Simulation summary

1. 3R-MoSSe, ε_biax = +1% in the (0001) plane: HSE06@PBE theoretical smallest direct gap 2.011 eV
2. L11 NiCu [R-3m]: rev-vdW-DF2 (remark: doubtful) density of states within about 0.2 eV of the Fermi level 0.788 states/eV per atom
3. monoclinic ZrWGe2Si2 [C2]: r2SCAN energy of formation -0.21 eV per atom
4. spinel ZnIn2O4 [Fd-3m]: SevenNet-l3i5 (machine-learned potential) bulk modulus 141 GPa
5. tetragonal Ge5Si [I-4m2]: r2SCAN theoretical band gap 0.65 eV
6. rhombohedral TiWVC2 [R3m], ε_biax = +3.6% in the (0001) plane: PBEsol density of states within about 0.2 eV of the Fermi level 0.406 states/eV per atom, energy relative to the unstrained cell 39.27 meV/atom, mean in-plane stress, positive in tension 15.53 GPa
7. monoclinic Y3Sc4InN8 [Pm], at 1.5 GPa: HSE06 theoretical smallest direct gap 1.490 eV
8. rhombohedral ordered Ge0.2Sn0.8 [R-3m], +1.2% [010] uniaxial strain: SevenNet-l3i5 (machine-learned potential) volume 33.4 Å³ per atom